AlAsO4 (Fd-3m) was studied in DFT (PBEsol), where its direction-averaged hole mass mh (harmonic mean) equals 1.593 m_0, its shear modulus (VRH average) equals 66.22 GPa, its Young's modulus (Voigt–Reuss–Hill average) equals 179.4 GPa, its C11 equals 231.5 GPa, its C12 equals 193.2 GPa and its C44 equals 141.7 GPa.
ZrSn2S2Se4 (C2/m) was studied in r2SCAN+D3(BJ) (remark: doubtful), where its direction-averaged hole mass mh (harmonic mean) equals 0.391 m_0.
Within rev-vdW-DF2, B3N2As (R32) is found to have a direction-averaged hole mass mh (harmonic mean) of 1.060 m_0, a shear modulus (VRH average) of 35.75 GPa, a Young's modulus (Voigt–Reuss–Hill average) of 88.47 GPa, a C11 of 321.9 GPa and a C12 of 46.80 GPa.
BaAlInO4 (P63) was studied in TASK (remark: doubtful), where its direction-averaged hole mass mh (harmonic mean) equals 2.934 m_0.
Within MN15-L, Zn3Se2Te (Imm2) is found to have a direction-averaged hole mass mh (harmonic mean) of 0.290 m_0.
Na3SbS4 (P-43m) was studied in LAK (remark: doubtful), where its direction-averaged hole mass mh (harmonic mean) equals 2.732 m_0.
Within r2SCAN-L, RbK3Na2P2 (P3m1) is found to have a direction-averaged hole mass mh (harmonic mean) of 1.114 m_0.
strontium orthoplumbate (I4/mmm) was studied in mBJ (remark: doubtful), where its direction-averaged hole mass mh (harmonic mean) equals 1.110 m_0.